Simulation summary

With DFT (r2SCAN), we obtain for VNbY2Se8 (I-4, #82) a theoretical density of 5.104 g/cm^3, a mean distance to the closest neighbouring atom of 2.456 angstrom, an a-axis length of 6.514 angstrom, a lattice constant c of 14.62 angstrom, a mean separation ⟨d⟩ between vanadium and its 4 closest neighbors of 2.296 angstrom and a mean separation ⟨d⟩ between niobium and its 4 closest neighbors of 2.417 angstrom. With DFT (r2SCAN), we obtain for a neutral vacant Al site (VAl) in AlAuHf (P6_3/mmc, #194) (36-atom cell) (remark: doubtful: the cell's symmetry or starting geometry may have kept it from a lower structure) a mean radial displacement of the defect's first coordination shell (positive outward) of -0.014 angstrom and a maximum displacement of a host atom from its unrelaxed position of 0.312 angstrom. Calculations on a neutral Al vacancy (site 4 of 5) in Ga2Al5As7 (R3m) (42-atom cell, from the pure elements) with hybrid DFT (HSE06) (remark: doubtful: it includes the strain energy of another functional's geometry) yield an E_f of 5.07 eV. Calculations on the (110) facet of orthorhombic SnPd (8.3 Å film) with hybrid DFT (HSE06) (remark: doubtful: it includes the strain energy of another functional's geometry) yield an E_surf of 1.16 J/m2. With DFT-PBEsol, we obtain for Si substituting for Ge in NpRh2Ge2 (I4/mmm) (10% Si) a DOS within ~0.4 eV of EF of 1.654 states/eV per atom, a spin polarization near EF of 69.66 %, a net μ_spin per cell of 20.74 μ_B and a maximum site-projected spin moment of 3.620 μ_B. With DFT-PBEsol, we obtain for neutral interstitial C (C_i) in CoRu3Sc4 (I4/mmm, #139) (32-atom cell, from the pure elements) (remark: doubtful) an E_f of 0.04 eV. Calculations on a neutral Sn antisite on the In site (SnIn) in SnInAg5 (C2/c, #15) (28-atom cell, from the pure elements) with DFT-PBEsol yield an E_f of 0.19 eV. With DFT (r2SCAN), we obtain for the (10-10) facet of SnCa3 (P6_3/m, #176) (12.4 Å film) a DOS within ~0.2 eV of EF of 0.393 states/eV per atom. Calculations on O-site Br (BrO) (3-fold site) in SnSiO4 (Cmmm, #65) (1 in 16) with DFT (LDA) (remark: doubtful: it includes the strain energy of another functional's geometry) yield a substitution energy E_sub of 5.67 eV. With DFT (r2SCAN), we obtain for Nb2TaLiO8 (P-1, #2) a mean separation ⟨d⟩ between tantalum and its 5 closest neighbors of 1.964 angstrom. Calculations on the (11-20) facet of Cu4NiCo (P3m1, #156) (6.2 Å film) with AM05 yield a DOS within ~0.2 eV of EF of 0.763 states/eV per atom, a spin polarization near EF of -55.25 % and a maximum site-projected spin moment of 1.874 μ_B. With DFT (r2SCAN), we obtain for a neutral vacant Y site (VY) in ZnCuIrY3Mg3 (P3, #143) (27-atom cell) a mean radial displacement of the defect's first coordination shell (positive outward) of -0.056 angstrom and a maximum displacement of a host atom from its unrelaxed position of 0.439 angstrom. With DFT-PBEsol, we obtain for the (100) facet of InNi2Np2 (P4/mbm, #127) (3.5 Å film) (remark: not the ground state) a net magnetic moment μ of 1.72 Bohr magnetons per atom. With SG4, we obtain for Si-site Al (AlSi) in Rh2Si (Pnma, #62) (1 in 8) (remark: doubtful: it includes the strain energy of another functional's geometry) a substitution energy E_sub of 0.44 eV. Calculations on a neutral C antisite on the N site (CN) (site 2 of 2) in Zr8Ge2C3N3 (P-3m1, #164) (48-atom cell) with BEEF-vdW yield a DOS within ~0.4 eV of EF of 0.294 states/eV per atom. With DFT (r2SCAN), we obtain for a neutral Hg vacancy in KNaHg2Br6 (R-3) (40-atom cell, from the pure elements) an E_f of 3.34 eV. With hybrid DFT (HSE06), we obtain for Au2Pd2Ni3La2 (Fmm2, #42) a computed energy gap of 0.00 eV. Calculations on Al3Ru4Ge3 (Cmmm, #65) with r²SCAN-L (remark: doubtful: it includes the strain energy of another functional's geometry) yield an enthalpy of formation of -0.35 eV per atom. Calculations on Ga2InN2As (Imm2, #44) with DFT-PBEsol yield a DOS within ~0.2 eV of EF of 0.156 states/eV per atom, a shear modulus (VRH average) of 39.79 GPa, an E_VRH of 107.0 GPa, a νH of 0.345, a theoretical Vickers hardness (Hv, empirical model) of 6.008 GPa and a longitudinal acoustic velocity (polycrystalline average) of 5.201 km/s. With hybrid DFT (HSE06), we obtain for the (001) facet of Ga2CuBa (Cmcm, #63) (10.6 Å film) a computed energy gap of 0.00 eV. With DFT-PBEsol, we obtain for S substituting for N (site 1 of 3) in SrMg2CrN4 (Pmn21) (1 in 16) a substitution energy E_sub of -0.28 eV. With hybrid DFT (HSE06), we obtain for the (10-11) facet of Ba2SeH2 (P-3m1, #164) (17.3 Å film) a conduction band minimum below the vacuum level of 0.69 eV. When bulk Y2O3 (Ia-3) is measured, the band gap is 5.8 eV. With HISS, we obtain for the (001) surface of monoclinic Y2O3 (C2/m) (22.5 Å film) a computed energy gap of 2.36 eV. Calculations on Sb-site Bi (BiSb) in Sr3BSbO3 (P6_3/mmc, #194) (1 in 6) with r²SCAN+rVV10 yield a substitution energy E_sub of 0.39 eV. Calculations on the (100) surface of Ga2AlSb3 (Cmc21) (13.0 Å film) with DFT (r2SCAN) yield a VBM depth below vacuum of 4.94 eV. With DFT-PBEsol, we obtain for a neutral vacant P site (VP) (site 2 of 2) in In5P3Sb2 (C2, #5) (40-atom cell, from the pure elements) an E_f of 1.76 eV. With PET-OMat-S (machine-learned potential), we obtain for Pt substituting for Cu in Co9AgCu2 (C2/m) (1 in 8) a substitution energy E_sub of -0.69 eV. Calculations on the (100) facet of Ni3TlO6 (C2/m, #12) (9.4 Å film) with GAM yield a DOS within ~0.2 eV of EF of 0.297 states/eV per atom, a spin polarization near EF of -84.98 % and a maximum site-projected spin moment of 0.795 μ_B. With DFT (LDA), we obtain for Al-site Ge (GeAl) in Al2GaInP4 (I-42m, #121) (1 in 16) (remark: doubtful: it includes the strain energy of another functional's geometry) a substitution energy E_sub of 2.11 eV. Calculations on the (101) facet of scheelite-type HfGeO4 (13.2 Å film) with DFT (LDA) yield a computed energy gap of 3.43 eV. With hybrid DFT (HSE06), we obtain for Sr-site Ba (BaSr) in SrH2O2 (Pnma, #62) (1 in 8) an a-axis length of 10.07 angstrom, a b of 3.971 angstrom, a lattice constant c of 6.089 angstrom, a mean distance between the dopant and its 11 nearest neighbours of 2.773 angstrom and a volume change per atom of 2.679 %. With hybrid DFT (HSE06), we obtain for a neutral In antisite on the As site (InAs) (site 2 of 3) in In7As3Sb4 (Cm, #8) (42-atom cell) a computed E_LUMO − E_HOMO of 0.000 eV.